DFT results

Crystal; Space group; Case; Method; Electron affinity [eV]
CrSbSe (001) surface; P2_13; 9.4 Å thick; r2SCAN; 4.84
RbLiCl2; Cmcm; (100) surface, 4.1 Å film; LDA; 2.10